First-principles data

| compound | symmetry | system | theory | remark | result |
|---|---|---|---|---|---|
| TiMo8 | I4/mmm | neutral H interstitial, 27-atom cell | LDA | - | mean density of states in a window of roughly ±0.4 eV centred on EF 0.585 states/eV per atom |
| Ba2CaSeO6 | Fm-3m | (110) surface, 5.8 Å film | HSE06 | - | calculated band gap Eg 3.05 eV |
| orthorhombic ScInZnSe₃ | Cmcm | - | PET-OMat-S (machine-learned potential) | - | heat of formation -1.00 eV per atom |
| cubic IrSn₂ | Fm3̄m | - | BEEF-vdW | - | mean density of states in a window of roughly ±0.4 eV centred on EF 0.445 states/eV per atom |
| K2NiF4-type Ba₂ZrO₄ | - | Rb-for-Ba substitution (RbBa), substitution level 1/10 | PBEsol | doubtful | net spin magnetic moment per cell 0.407 μB; maximum spin magnetic moment on a single atom 0.055 μB |
| Nb3Pd2 | I4/mmm | (101) surface, 8.3 Å film | r2SCAN+SOC | - | mean density of states in a window of roughly ±0.2 eV centred on EF 0.981 states/eV per atom |
| Rb2CaCl2I2 | I4/mmm | (100) surface, 8.0 Å film | optB88-vdW | - | calculated band gap Eg 3.57 eV |
| triclinic Sn₃Ge₃Si₂C₄ | P1 | - | HSE06 | - | mean density of states in a window of roughly ±0.4 eV centred on EF 0.066 states/eV per atom |
| InGa4P2As3 | I-4m2 | neutral P-on-Ga antisite (next to 4 As), 50-atom cell | evGW0@PBEsol | - | calculated widest gap in the density of states around EF 0.720 eV; calculated energy gap between occupied and unoccupied states 0.421 eV |
| gupeiite (triiron silicide) | - | Cd-for-Fe substitution (CdFe) (next to 8 Fe), substitution level 1/24 | r2SCAN | - | mean density of states in a window of roughly ±0.4 eV centred on EF 0.738 states/eV per atom; degree of spin polarisation around EF -45.38 %; maximum spin magnetic moment on a single atom 2.737 μB |
| orthorhombic ZrAgInSn | Pmmm | - | LDA | - | mean density of states in a window of roughly ±0.4 eV centred on EF 0.411 states/eV per atom |
| trigonal In₇AlN₈ | P3m1 | neutral N-site vacancy (VN) (site 1 of 8), 48-atom host supercell | B3PW91 | - | calculated widest gap in the density of states around EF 0.913 eV; calculated energy gap between occupied and unoccupied states 0.000 eV |
| monoclinic Y₂InGaAl₃N₇ | Cm | - | HSE06 | - | calculated density 4.901 g/cc; average nearest-neighbour interatomic distance 1.969 Å; lattice parameter along the a axis 14.53 Å; lattice parameter b 3.332 Å; unit-cell edge length c 8.098 Å; conventional unit-cell parameter β 110.6 ° |
| famatinite-type In₃GaAs₄ | - | neutral antisite In on the Ga sublattice (InGa), 32-atom cell, chemical potentials of the pure elements | HSE06 | doubtful: it includes the strain energy of another functional's geometry | formation enthalpy 0.22 eV |
| tetragonal SrIn₄Ga₃ | P4/mmm | neutral antisite In on the Ga sublattice (InGa) (8-fold site), 32-atom host supercell | r2SCAN | - | mean radial displacement of the defect's first coordination shell (positive outward) 0.088 Å; maximum atomic displacement in the host lattice 0.089 Å |
| orthorhombic LaAgZn₂ | Pnma | (001) surface plane, 15.3 Å thin film | BLYP | doubtful: it includes the strain energy of another functional's geometry | surface formation energy 0.84 J/m² |
| rhombohedral CdHg₃Se₃S | R3m | - | r2SCAN | - | calculated density 7.136 g/cc; average nearest-neighbour interatomic distance 2.609 Å; lattice parameter along the a axis 8.650 Å; unit-cell edge length c 10.59 Å; average distance from Se to its 4 nearest neighbors 2.670 Å; average distance from S to its 4 nearest neighbors 2.584 Å |
| ilmenite-type ZnSnO3 | R-3 | V substituting for Zn, 25% V | r2SCAN+D3(BJ) | - | net spin magnetic moment per cell 2.906 μB; maximum spin magnetic moment on a single atom 2.289 μB |
| orthorhombic CaMg₂S₃ | Immm | neutral Ca-site vacancy (VCa), 30-atom host supercell | r2SCAN+rVV10 | doubtful: the moment doesn't fit the electron count, so bands are partly filled on this k-mesh | calculated widest gap in the density of states around EF 3.669 eV; calculated energy gap between occupied and unoccupied states 0.000 eV |
| monoclinic Sn₃S₄Se₂ | C2/m | ultrathin sheet, 1 layer thick | HSE06@PBE | - | electron affinity χ 4.94 eV |
| TaRh6Pt5 | Cmmm | Ag substituting for Pt (site 2 of 3), 1 in 15 | r2SCAN | - | substitution energy E_sub 1.37 eV |
| rhombohedral H₄MnAs₃NS₆ | R3 | O-for-N substitution (ON), substitution level 1/4 | PBEsol | - | substitution energy E_sub 1.34 eV |
| hexagonal NaBC | P6₃/mmc | (112̄0) surface plane, 4.2 Å thin film | HSE06 | - | surface formation energy 1.77 J/m² |
| orthorhombic SnGe₁₃ | Imm2 | neutral Ge self-interstitial (Geᵢ), Sn-rich limit, 28-atom supercell | LDA | doubtful: it includes the strain energy of another functional's geometry | formation enthalpy 2.91 eV |